Computed values

## ordered W0.75Mo0.25Si2 (0 1 0) [Cmmm], 3.9 Å thick layer
LDA results
workfunction: 4.68 eV

## ordered WSe1.5Te0.5 [Pmc2_1]
PBE+D3(BJ) results
Voigt–Reuss–Hill shear modulus: 43.20 GPa
E_VRH: 102.5 GPa
VRH Poisson's ratio: 0.186
hole eff. mass (directional harmonic avg.): 0.948 m_0

## NbWAl10 [P312], Zr substituting for Nb, 1 in 4
r2SCAN results
remark: doubtful: it includes the strain energy of another functional's geometry
substitutional energy: 0.60 eV

## gamma-triphosphorus pentanitride (1 0 0) [Imm2], 5.2 Å thick layer
r2SCAN results
specific surface energy: 1.92 J/m^2

## epsilon-tricopper antimonide (1 0 0), 8.6 Å thick layer
PBE+D4 results
remark: doubtful: it includes the strain energy of another functional's geometry
specific surface energy: 1.27 J/m^2

## V [Im-3m], (110) surface, 12.7 Å film
PBE results
mean nearest-neighbor separation: 2.528 Å
vertical distance between the film's topmost and bottommost nuclei: 10.35 Å
min. internuclear distance: 2.500 Å

## AlAs2Ga2Sb [Imm2]
HSE06@PBE results
computed band gap: 0.81 eV

## Al4Eu [I4/mmm]
PBE results
largest on-site spin moment: 6.542 μB

## Bi2SO5 [Aem2]
HSE06@PBE results
computed largest energy gap near the Fermi level: 3.909 eV
computed HOMO-LUMO gap: 3.909 eV

## ordered Mg0.5Hg0.5S0.75Se0.25 (11-20) [R3m], 8.4 Å thick layer
PBE+D3(BJ) results
valence band maximum below the vacuum level: 6.06 eV

## In2CS [R3m]
MACE-MPA-0 (machine-learned potential) results
formation energy from the elements: 0.29 eV per atom

## hexagonal lanthanum(III) chloride (0001), 4.4 Å thick layer
PBE results
valence band maximum below the vacuum level: 8.25 eV

## BaCoMnO5Sr [Pmmm]
PBE results
volumetric mass density: 5.848 g/cc
mean nearest-neighbor separation: 2.097 Å
a: 3.880 Å
unit cell dimension b: 5.499 Å
cell length c: 5.574 Å
average nearest-neighbor distance around Sr (CN = 10): 2.729 Å

## Ge5SiN8 [I-4], neutral O interstitial, 28-atom cell
PBEsol results
maximum displacement of a host atom from its unrelaxed position: 0.604 Å

## CoGeNiSi (0 0 1) [P2_1], 9.0 Å thick layer
PBEsol results
specific surface energy: 1.71 J/m^2

## InBP2 [R3m], (11-20) surface, 3.7 Å film
PW91 results
valence band maximum below the vacuum level: 5.43 eV